Calculated properties

crystal, space group, method, remark, result
NaNiIO₆, "P312, #149", r2SCAN with spin–orbit coupling, "The holes are so heavy that they may hop rather than move in bands, which the calculation assumes", thermoelectric power of the undoped crystal parallel to the a axis at 900 K -204 μV/K; Seebeck coefficient along c at zero doping and T = 900 K 52 μV/K
omeiite (OsAs₂), "Pnnm, #58", r2SCAN with spin–orbit coupling, "The undoped crystal's own electrons and holes change the coefficient by 10 μV/K or more up to 10¹⁸ per cm³ at 600 K and up to 10¹⁹ at 900 K, and the second set's often at heavier doping and lower temperature too. Those values, of which some even have their sign reversed, hang on the gap, and on giving electrons and holes the same relaxation time. r2SCAN usually makes a gap too narrow. HSE06 gives these bands a gap of 1.20 eV", intrinsic Seebeck coefficient at 600 K -206 μV/K; intrinsic Seebeck coefficient at 900 K -200 μV/K